Simulation summary

Formula & Symmetry & Method & Bulk modulus B_0 [GPa] \\
\hline
monoclinic Ba8PdAgAu2 & P2/m & r²SCAN & 16 \\
tetragonal SrIr2GaGe & P4/nmm & r²SCAN & 135 \\
hexagonal BaCu4Ga6 & P-6m2 & r²SCAN & 81 \\
tetragonal CoIr3 & P4/mmm & r²SCAN & 320 \\
triclinic ferric arsenate & P-1 & r2SCAN+U & 37 \\
orthorhombic Ga2Al2As2O9 & Pbam & r²SCAN & 116 \\
cubic Cs2Ba2(CO3)3 & I213 & r²SCAN & 41 \\
Sr3Mg2Zn & P4/mmm & r²SCAN & 23 \\
monoclinic bismuth niobate & C2/c & r²SCAN & 111 \\
triclinic C12H18BBrN3P & P-1 & r2SCAN+rVV10 & 9 \\
Sr2AgSn2 & C2/m & r²SCAN & 41 \\
rhombohedral Ca3Pd2 & R-3 & r²SCAN & 41 \\